DFT results

Crystal & Space group & Case & Theory & Remark & Result \\
\hline
ScAu2 & I4/mmm & (110) surface, ending in ScAu2 over ScAu2 & r²SCAN & - & isotropic surface stress f (tensile positive) 1.8 N/m \\
ThPS (101) surface & P4/nmm & S-terminated, with P beneath & r²SCAN & - & surface energy per unit area 0.89 J m⁻² \\
Ca2AuSb & Fm-3m & Au vacancy, in the growth that favours it most & r2SCAN+rVV10 with HSE06 band edges & - & ΔEf(q = +1) with the Fermi energy at the VBM 0.44 eV; ΔEf(q = 0) with the Fermi energy at the VBM 0.80 eV \\
double perovskite MnNiBi2O6 (010) surface & P21/c & O-terminated, with O and Bi beneath, from the bulk band edges & r2SCAN+U & - & valence band maximum below the vacuum level 5.70 eV \\
Ta6O19Te2 & P63/m & point defect H_i, in the growth that favours it most & r2SCAN+rVV10 with HSE06 band edges & further charges may be stable & ΔEf(q = +1) with the Fermi energy at the VBM -1.95 eV; ΔEf(q = -1) with the Fermi energy at the VBM 5.16 eV \\
Zr4O (0001) surface & R-3 & terminated by half a plane of O, with 3 Zr and 3 Zr beneath & r²SCAN & - & work function 4.02 eV \\
Ta3Bi7O18 & P1 & point defect V_Ta, site 1a at 0.83 0.65 0.79, in the growth that favours it most & r2SCAN with HSE06 band edges & further charges may be stable & ΔEf(q = -4) with the Fermi energy at the VBM 10.10 eV; ΔEf(q = -5) with the Fermi energy at the VBM 11.03 eV \\
h-BN & - & V_N-H_i pair & HSE06 & - & metastable E(+1/+2) - E_VBM 1.55 eV; metastable E_CBM - E(+1/+2) 4.00 eV; metastable E(0/+1) - E_VBM 1.16 eV; metastable E_CBM - E(0/+1) 4.39 eV \\
rutile GeO2 & - & point defect Al_Ge & r2SCAN with HSE06 band edges & further charges may be stable & zero-phonon line for electron capture in charge state 0 3.03 eV; relaxation energy E_rel (electron capture, initial charge 0) 1.02 eV; mean phonon energy of the q → q − 1 electron-capture transition with q = 0 68 meV; lower bound on the Huang–Rhys factor S for electron capture in charge state 0 15.0; classical electron capture barrier ΔEb (initial charge 0) 1.00 eV; PL peak position for radiative electron capture by the 0 charge state 2.01 eV \\
beta-HgS & F-43m & interstitial H & r2SCAN+rVV10 with HSE06 band edges & - & E(0/+1) - E_VBM 0.39 eV; E_CBM - E(0/+1) 0.00 eV \\
y-Y2Si2O7 & - & point defect F_O, site 4f at 0.33 0.08 0.59 & HSE06 & further charges may be stable & E(-1/+1) - E_VBM 5.17 eV; E_CBM - E(-1/+1) 1.90 eV \\
TiSn3O8 & Immm & F on O's site, site 8m at 0.24 0 0.19 & HSE06 & further charges may be stable & 0–0 transition energy for hole capture starting from charge state 0 3.14 eV; lattice relaxation energy for hole capture by the 0 charge state 1.01 eV; mean phonon energy ħω for hole capture at q = 0 77 meV; lower limit on the Huang–Rhys factor for hole capture by a center of charge 0 13.0; classical barrier height Eb for nonradiative h⁺ capture at q = 0 1.14 eV; Eem (radiative h⁺ capture, initial charge 0) 2.14 eV \\
BaSb2Se4 & P21/c & Sb on Se's site, site 4e at 0.4 0.08 0.4, in the growth that favours it most & r2SCAN+rVV10 with HSE06 band edges & further charges may be stable & ΔEf(q = +3) with the Fermi energy at the VBM 0.99 eV; ΔEf(q = +2) with the Fermi energy at the VBM 0.55 eV; ΔEf(q = +1) with the Fermi energy at the VBM 0.71 eV; ΔEf(q = 0) with the Fermi energy at the VBM 1.28 eV; ΔEf(q = -1) with the Fermi energy at the VBM 1.84 eV \\
hafnon (HfSiO4) & - & Al_Si-Si_Hf pair & HSE06 & Al_Si–Si_Hf can rearrange into a lower defect; the host may rearrange around Al_Si–Si_Hf(+2); the host may rearrange around Si_Hf(+2) & association energy (positive = bound) for (Al_Si–Si_Hf) (q = +2) from Al_Si (q = 0) + Si_Hf (q = +2) 0.78 eV \\
TaCo0.75Ir2.25 & Pm-3m & randomly substituted solid solution & r²SCAN & - & volume 14.2 Å3/atom \\
ZrHf3O8 & P1 & point defect Hf_i & HSE06 & further charges may be stable & E(+3/+4) - E_VBM 4.10 eV; E_CBM - E(+3/+4) 1.68 eV; E(0/+3) - E_VBM 4.33 eV; E_CBM - E(0/+3) 1.45 eV \\
CdMgTe2 & Pmn21 & point defect H_i & DD-RSH-CAM & - & E(-1/+1) - E_VBM 1.52 eV; E_CBM - E(-1/+1) 1.39 eV \\
rocksalt PbS & - & point defect W_i, in the growth that favours it most & r2SCAN+rVV10 with HSE06 band edges & further charges may be stable & ΔEf(q = +6) with the Fermi energy at the VBM 1.76 eV; ΔEf(q = +5) with the Fermi energy at the VBM 1.83 eV; ΔEf(q = +4) with the Fermi energy at the VBM 1.93 eV; ΔEf(q = +3) with the Fermi energy at the VBM 2.63 eV \\
IrInO4 (100) surface & P21/c & O-terminated, with In beneath & r²SCAN & - & work function 6.93 eV \\
aktashite (Hg3Cu6As4S12) & - & point defect Cu_Hg, in the growth that favours it most & r2SCAN with HSE06 band edges & - & formation energy (EF = Eg/2) -0.26 eV \\
SrCaC2O6 & Pmc21 & point defect Li_Ca & r2SCAN with HSE06 band edges & further charges may be stable & E(-1/0) - E_VBM 1.84 eV; E_CBM - E(-1/0) 4.95 eV \\
Cd2SiO4 (001) surface & Fddd & terminated by 2 O, with Cd2Si beneath & r²SCAN & - & vertical relaxation of surface oxygen (negative towards the centre of the slab) -0.04 Å \\
wurtzite-derived CdGeN2 & - & point defect In_Cd & HSE06 & - & E(0/+1) - E_VBM 2.25 eV; E_CBM - E(0/+1) 0.02 eV \\
Ti4ON3 (100) surface & Pm-3m & Ti2N2-terminated, with Ti2ON beneath & r²SCAN & - & work function 2.69 eV \\